Simulation summary

Task: estimate the HSE06 result for CrGa2Te4 in P-3m1.
Answer: net magnetic moment μ 0.5 μB per atom

Q: What does optPBE-vdW give for Ni₂AuIn in P4/mmm, tetragonal (on the lattice of Pd2AuIn)?
A: The net magnetic moment μ is 0.0 μB per atom.

Task: estimate the HSE06 result for CoBi₂O₆ in P3̄1m, trigonal (+1.6% uniaxial strain along [0001]).
Answer: net magnetic moment μ 0.3 μB per atom

Q: What does HSE06 give for IrPdO₄ in Cmmm, orthorhombic (+2.25% biaxial strain in the (001) plane, other dimensions held)?
A: The net magnetic moment μ is 0.2 μB per atom.

Task: estimate the MS1 result for PrPdSn in P6̄2m, hexagonal.
Answer: net magnetic moment μ 0.7 μB per atom

Q: What does GGA-PBEsol give for LuFeO3 in R-3c?
A: The net magnetic moment μ is 0.5 μB per atom.
Experimentally, LuFeO3 (orthoferrite, Pnma) has a saturation moment per atom of 0.0108 μB (in a saturating field, weak ferromagnetic moment of canted antiferromagnet).

Task: estimate the SCAN+rVV10 result for LiNiBr₄ in I4̄, tetragonal (remark: not the ground state; doubtful: it relaxed to a cell whose proportions differ from the given one's by over 8%).
Answer: net magnetic moment μ 0.5 μB per atom

Task: estimate the r2SCAN+rVV10 result for Fe₇Ga in I4/mmm, tetragonal.
Answer: net magnetic moment μ 2.2 μB per atom